Simulation summary

bare NiAl(110), surface Ni atom (bonded to 6 Al and 4 Ni, and to S of the adsorbate; 0.1 Å above the adsorbate-free surface's top heavy atom) beside intact adsorbed MeSH, coverage 1.08 per nm² by r2SCAN on r2SCAN+rVV10 geometries => Ni Bader charge (ground state) -1.22 e, Ni Bader charge (core-hole state, incl. hole charge) -0.47 e
ZnTe [F-43m], Ti on Zn's site, with the pure elements as reservoirs by r2SCAN+rVV10 with HSE06 band edges (remark: not checked against measurements) => formation energy with the Fermi level at midgap 0.41 eV, lowest-formation-energy charge state at midgap 0.00 e
anatase TiO2, Cr_{Ti}, in its lowest form at each charge by DD-r2SCAN (remark: not checked against measurements) => transition level ε(0/+1) measured from the VBM 1.28 eV, shift per unit pressure of the (+1/0) defect level measured from the valence band edge, ET − EV -6 meV/GPa, pressure coefficient of EC − ε(+1/0) 4 meV/GPa
aqueous-phase scission of the silicon–germanium bond in SiH2(GeH3)-GeH3 (a molecular model for SiGe) by the OH⁻ ion, 3 further explicit waters, etchant at 1 mol/L, associative path by PBE0-D3(BJ)/SMD//B3LYP-D4 (remark: this method missed its lab check; the change with temperature is unreliable; ωB97M-V's barriers for Ge and SiGe are far above those from measured etch rates) => log10 of the pseudo-first-order Eyring rate constant per bond in s⁻¹ at 80 °C and 1 mol/L etchant 3.0
loss of one F atom from adsorbed Al(CH3)2ClF to the surface, forming Al(CH3)2Cl* and F*, on Al-terminated RuAl(100) by rev-vdW-DF2 (remark: this method puts whole depositions too far uphill) => reaction energy E_rxn, non-interacting separate adsorbates 0.22 eV
H:Si(001)-2×1, reaction GaCH3(g) + H* → GaH(CH3)* (insertion in a surface bond) at a surface Si atom, 2.36 nm² cell by r2SCAN+rVV10 => TS bond length of the new Ga-Si bond 2.33 Å, TS bond length of the new Ga-H bond 1.85 Å, TS bond length of the scissile Si-H bond 1.78 Å
an adlayer of atomic F on Mo/Si-terminated tetragonal MoSi2(110), 1.25 nm² cell by harmonic free energies on RPBE//rev-vdW-DF2 (remark: not checked against measurements; rough, and ignores reactions; a lower bound, as no denser layer was counted) => θeq at 200 °C and 10 Pa F2 16.8 per nm², θeq at 300 °C and 10 Pa F2 16.8 per nm², θeq at 400 °C and 10 Pa F2 16.8 per nm²
amorphous InGaZnO4, O atom (neighbours Ga at 1.85 Å (which has 4 O), Zn at 2.05 Å (4 O), In at 2.20 Å (5 O), Zn at 2.26 Å (4 O); 2.93 Å from the defect) at an O vacancy holding one H (charge +1; as H on metal; the missing O was bonded to 2 Ga and 1 Zn; nearest metals Ga at 1.9 Å, Zn at 2.4 Å, Ga at 2.9 Å, Ga at 3.0 Å and In at 3.5 Å) by r2SCAN meta-GGA (remark: such values missed their lab check; a learned potential made the glass) => ¹⁷O quadrupole coupling C_Q (eQV_zz/h) -1.55 MHz, electric field gradient asymmetry parameter 0.23
gas-phase reaction SiH2(CH3)2 → SiH2CH3 + CH3 by rev-vdW-DF2//PBE0-D3(BJ) (remark: not checked against measurements) => molar reaction enthalpy at 298 K 361.5 kJ mol⁻¹
unimolecular decomposition of OsOF2(g) to OsOF(g) and F(g) by B2GP-PLYP-D3(BJ)//ωB97X-D3(BJ) (remark: not checked against measurements) => 0 K bond dissociation energy 4.77 eV
Pd at the coincidence interface of Cu(111) with Ta-terminated trigonal Ta2N(0001), most stable site, one solute atom per 0.72 nm², matched at 13:9 surface cells, rotated by 13.9°, Ta2N strained by -1.2% and -1.2% by r2SCAN meta-GGA (remark: an idealized interface, with no sites tried inside the Ta2N) => distance between the palladium solute and its closest copper neighbor 2.57 Å, Bader charge of solute Pd -0.42 e, site volume of the Pd solute from Voronoi tessellation 12.3 Å³
isolated slab with 8 metal-atom layers built from bulk P42/nmc HfO2 in the (110) orientation, indexed on a 3.6 × 3.6 × 5.2 Å cell, with 2 × (O replaced by 2 F) on each face per 26 Å² cell by one-shot HSE06 on r2SCAN+rVV10 orbitals and geometries (remark: not checked against measurements; it may have no barrier to the lower form; only metastable; the k-mesh can miss a band edge) => IP (surface with the higher vacuum level) 8.73 eV, IE (lower-E_vac face) 8.70 eV, χ (face with higher E_vac) 2.45 eV, electron affinity (EA) on the lower-vacuum-level side 2.42 eV, theoretical Eg (counting any surface states) 6.28 eV
cleavage of the Ge–Ge bond in the Ge cluster model GeH2(GeH3)-GeH3 by aqueous NH2O⁻, 3 further explicit waters, etchant at 1 mol/L, direct path with no adduct by PBE0-D3(BJ)/SMD//B3LYP-D4 (remark: this method missed its lab check; no saddle was found, so a constrained structure stands in for it) => free energy of TS1 (forming Ge-O, breaking Ge-Ge) relative to isolated reactants at 25 °C 88.7 kJ mol⁻¹
4H-SiC(0001), with one H on each top Si atom, after adsorbing 4.1 HF per nm², 0.98 nm² cell by rev-vdW-DF2//r2SCAN+rVV10 (remark: a rebuilt layer, which a real surface needn't reach; on the hexagonally stacked one of this polytype's two terraces; r2SCAN+rVV10 missed its lab check on level shifts) => surface-modification-induced change in vacuum level relative to the electrostatic potential at the slab center 0.40 eV
the gas-phase dissociative electron attachment e⁻ + Sn(CH2SiMe3)Cl3 → Sn(CH2SiMe3)Cl2⁻ + Cl by r2SCAN-D4//ωB97X-D3(BJ) (remark: not checked against measurements) => thermochemical reaction threshold ΔE(0 K) 0.63 eV
amorphous WO3 with 4.1 × 10¹⁴ OH/cm² (model of W native oxide), reaction butanal → C4H7O* + H* (by C-H scission), 1.46 nm² cell, gas at 10 Pa by transition-state theory on optB88-vdW//r2SCAN+rVV10 (remark: r2SCAN+rVV10 missed its lab check on sticking probabilities; a higher saddle may lie on the way; an unconfirmed saddle; its electronic state is in doubt; one patch of a glass that a learned potential made; with estimated vibrations) => log10 of the surface reaction rate constant relative to the adsorbed state, k in s⁻¹, T = 250 °C -10.8